First-principles data

TiV2Mo (Fm-3m), on the lattice of TiNb2Mo / r²SCAN (remark: doubtful) / magnetic moment 0.9 μ_B/atom
Li2MnSnSe4 (I-4) / HSE06 / magnetic moment 0.0 μ_B/atom
H6MnNa3 (No. 148), -3.6% (11-20) biaxial strain / HSEsol / magnetic moment 0.2 μ_B/atom
AgCuMnSiTe4 (No. 82), constrained to the CuAgHgSiTe4 lattice / r²SCAN / magnetic moment 0.6 μ_B/atom
Sc3VN4 (Cmmm) / AM05 / magnetic moment 0.1 μ_B/atom
spinel MgV2O4 (Fd-3m), +3% biaxial strain in the (001) plane, other dimensions held / r2SCAN-L (remark: not the ground state) / magnetic moment 0.6 μ_B/atom
gamma′-AlNi3 (No. 221), (001) in-plane biaxial strain of +1.6%, no out-of-plane cell relaxation / PBEsol / magnetic moment 0.2 μ_B/atom; vs measured: unstrained AlNi3 (Pm-3m): saturation moment per atom = 0.0563 μB (magnetization measurement)
NaCrTiS4 (Cm), at 5 GPa / HLE17 / magnetic moment 0.4 μ_B/atom
Al4Co5Ge (No. 123), -0.5% strain applied along the [001] axis / r²SCAN / magnetic moment 0.2 μ_B/atom
Fe2NiW (No. 123), at 7.5 GPa / optB88-vdW / magnetic moment 0.4 μ_B/atom
BaCoIrCu (Cm) / r²SCAN / magnetic moment 0.5 μ_B/atom
Gd3ScO (Pm-3m), +1.2% biaxial strain in the (001) plane / r²SCAN (remark: not the ground state) / magnetic moment 4.9 μ_B/atom